BiAsSe(100) in Pnma, No. 62 / r2SCAN+rVV10 / work function 4.40 eV
VFeRuAl(111) in P4/nmm, No. 129, no spin / DFT (r2SCAN) / work function 4.28 eV
CsZrTe₂(10-11) in R-3m, No. 166 / r2SCAN+rVV10 / work function 2.36 eV
CsCl-type PdIn(211) / DFT (LDA) / work function 4.75 eV
BaZnIn₆(111) in P4/mmm, No. 123 / DFT (r2SCAN) / work function 3.90 eV
Y₂Pt(010) in Pnma, No. 62 / DFT (r2SCAN) / work function 3.14 eV
Hf₃Cu₂Ag(001) in P4/nmm, No. 129 / DFT (r2SCAN) / work function 4.03 eV
Mn₃NiSb₃(011) in Pnma, No. 62 / DFT (r2SCAN) / work function 4.31 eV
ThBi(110) in P4/nmm, No. 129 / optB86b-vdW / work function 3.72 eV
TiFeOs2Al2 in P-3m1, (01-12) surface / DFT (r2SCAN) / work function 4.83 eV
ScNi₄Si(100) in Cccm, No. 66, no spin / DFT (r2SCAN) / work function 4.47 eV
CsTi₂OTe₂(001) in P4/mmm, No. 123 / r2SCAN+rVV10 / work function 1.42 eV